Q: What does r²SCAN give for the (010) surface of orthorhombic V-Ru-Ga compound V2Ru2Ga in Cmcm (10.6 Å film)?
A: The electron work function is 5.06 eV.

Task: estimate the PBEsol result for a vanadium-on-manganese substitution in cubic Mn-Fe-Al compound MnFe2Al in Fm-3m (1 in 8) (remark: not the ground state).
Answer: substitution energy -1.13 eV

Q: What does PBEsol give for Pb_In in hexagonal Y-Rh-Ag-In compound Y3Rh2AgIn3 in P-62m (11.1% Pb)?
A: The density of states within about 0.4 eV of the Fermi energy is 0.602 states/eV per atom.

Q: What does PBEsol+DMFT give for L12 Fe3Ge?
A: The largest local d moment surviving at long times in the paramagnet is 1.506 Bohr magnetons and the highest instantaneous on-site magnetic moment of the d electrons is 2.178 Bohr magnetons.

Task: estimate the r²SCAN+D3(BJ)-ATM result for a neutral Sn vacancy (5-fold site) in Ba2SrPd4Sn3 in P-4m2 (30-atom cell).
Answer: density of states within about 0.4 eV of the Fermi energy 0.560 states/eV per atom

Task: estimate the PBEsol result for neutral V_Sn (next to 3 Ge and 1 Sn) in hexagonal ordered Sn0.5Ge0.25Si0.25 in P-6m2 (32-atom cell).
Answer: density of states within about 0.4 eV of the Fermi energy 0.228 states/eV per atom

Task: estimate the BEEF-vdW result for neutral V_Sb in trigonal Ga6P5Sb in P3m1 (48-atom cell) (remark: doubtful).
Answer: net spin magnetic moment per cell 0.999 Bohr magnetons and largest local spin magnetic moment μ_spin 0.102 Bohr magnetons

Task: estimate the MACE-MPA-0 (machine-learned potential) result for Co_Ir in rhombohedral Ba-Ir-Ni-Cu compound BaIrNiCu in R3m (1 in 8).
Answer: substitution energy 0.78 eV